Crystal	Space group	Case	Functional	Remark	Result	expt.
SrGa2P2	P6_3/mmc, No. 194	-	MS2	doubtful: it includes the strain energy of another functional's geometry	ΔEf -0.68 eV atom⁻¹	-
Ti3Fe2Ga	P4/mmm, No. 123	-	r²SCAN	-	average volume per atom 13.6 A^3/atom	-
LaCo2Ge2	I4/mmm	-	PBEsol+DMFT	-	maximum long-time d-shell magnetic moment in the paramagnetic phase 0.293 μ_B; max. d-shell μ_inst 1.441 μ_B; QP mass enhancement 1.412	-
cubic perovskite strontium metasilicate	-	pressurized to 15 GPa	r²SCAN	-	calculated smallest direct gap 5.380 eV	-
TiVCo2Sb2	P-4m2, No. 115	-	r2SCAN+rVV10	-	average volume per atom 16.4 A^3/atom	-
YZr2Cu	P4mm, No. 99	-	PBEsol	-	electrical resistivity at 300 K 97.0 micro-ohm cm	-
MgZnY4O8	F-43m, No. 216	-	MACE-MPA-0 (machine-learned potential)	-	Hill-averaged shear modulus GH 60.57 GPa; E_Hill 156.7 GPa; Γ-point frequency of the computational cell's topmost phonon branch 540.0 cm-1; mixing energy relative to ZnY2O4 and MgY2O4 in the Fd-3m structure -1.421 meV/atom; νH 0.294; polycrystalline longitudinal sound velocity 6.689 km s⁻¹	-
Ca3Ag2Al	P4/mmm	-	r2SCAN+SOC	-	average DOS within approximately ±0.2 eV of the Fermi level 0.618 states/eV per atom	-
LaAgGa2	R-3m, No. 166	-	PET-OMAD-S (machine-learned potential)	-	Hill-averaged shear modulus GH 27.10 GPa; E_Hill 71.55 GPa; single-crystal elastic constant C11 127.1 GPa; single-crystal elastic constant C12 51.84 GPa; single-crystal elastic constant C13 48.61 GPa; single-crystal elastic constant C33 71.62 GPa	-
BaCdCu2Zn	I-4m2, No. 119	-	SevenNet-l3i5 (machine-learned potential)	-	ΔEf -0.08 eV atom⁻¹	-
Zn5Se3STe	Cm, No. 8	-	CHGNet 0.3.0 (machine-learned potential)	-	average volume per atom 24.1 A^3/atom	-
ZrTi2Se6	R-3	-	MS-B86bl	-	average DOS within approximately ±0.2 eV of the Fermi level 0.133 states/eV per atom	-
BaLaMg2	P4/mmm, No. 123	-	MS0	-	average DOS within approximately ±0.2 eV of the Fermi level 1.054 states/eV per atom; avg. Fermi velocity vF 2.954 10⁵ m/s	-
cadmium metasilicate (CdSiO3)	R-3, No. 148	-	PBEsol	without LO-TO splitting	top zone-centre optical mode 760 cm-1	-
MgLaAgSi2	I-4m2, No. 119	-	WC	-	average DOS within approximately ±0.2 eV of the Fermi level 0.487 states/eV per atom	-
Ba2Al3InO8	P3, No. 143	-	TASK	-	calculated band gap Eg 4.74 eV	-
BaSr2As2	P-3m1, No. 164	-	HSE06	doubtful	hole effective mass (harmonic mean over directions) 0.709 m_0	-
Pd2PtSn	P4/mmm, No. 123	biaxial ε∥ = -1.5%, (001) plane	r²SCAN	-	average volume per atom 15.9 A^3/atom	-
Cs3F2Cl	P-3m1, No. 164	-	r²SCAN	doubtful	hole effective mass (harmonic mean over directions) 4.216 m_0	-
Ti3Mo2Si3C8	P3m1, No. 156	-	r²SCAN	-	average DOS within approximately ±0.4 eV of the Fermi level 0.324 states/eV per atom	-
MoNi2	P6/mmm, No. 191	-	HISS	-	single-crystal elastic constant C13 141.9 GPa; single-crystal elastic constant C33 569.3 GPa; single-crystal elastic constant C44 61.04 GPa; νH 0.344; polycrystalline longitudinal sound velocity 6.349 km s⁻¹; polycrystalline transverse sound velocity 3.099 km s⁻¹	-
zirconium disulfide (ZrS2)	R-3m, No. 166	-	HSE06+D3(BJ)	-	calculated smallest direct gap 2.487 eV	-
Cd3HgSTe3	P3m1, No. 156	-	Stillinger-Weber (force field)	without LO-TO splitting	top zone-centre optical mode 334 cm-1	-
Mg2Y6Ga3Si	I4mm, No. 107	biaxial ε∥ = -0.8%, (001) plane	r²SCAN	-	average DOS within approximately ±0.4 eV of the Fermi level 0.593 states/eV per atom; strain energy Es 0.890 meV/atom; avg. in-plane stress (+ = tension) -0.590 GPa	-
Mn6Al2GaSi3	Immm, No. 71	-	optB88-vdW+SOC	-	average DOS within approximately ±0.4 eV of the Fermi level 0.643 states/eV per atom; largest local magnetic moment (spin contribution) 1.978 μ_B; maximum absolute m_orb over all atomic sites 0.025 μ_B	-
VRuIrGa	F-43m, No. 216	-	HSE06	-	ΔEf -0.66 eV atom⁻¹	-
SrLi2SiTe4	I222, No. 23	-	PBEsol	-	polycrystalline transverse sound velocity 1.749 km s⁻¹; Debye temperature from elastic constants 189.4 K	-
HgSnBiSb	I2_12_12_1, No. 24	-	HSE06	-	ΔEf 0.03 eV atom⁻¹	-
CdZn3Se3Te	Pmm2, No. 25	under uniaxial strain of +1.2% in the [010] direction	LDA+U	-	calculated smallest direct gap 0.714 eV	-
Rb2SeCl4IBr	I4mm, No. 107	-	PET-MAD-S 1.6 (machine-learned potential)	-	bulk modulus B0 13 GPa	-
beta-platinum(II) iodide	-	-	r2SCAN+SOC	doubtful: it includes the strain energy of another functional's geometry	ΔEf -0.32 eV atom⁻¹	PtI2 (phase not stated): formation enthalpy -16.7 kJ/mol (298 K)
PtNiCuAl3	P3m1, No. 156	-	LDA	-	calculated band gap Eg 0.00 eV	-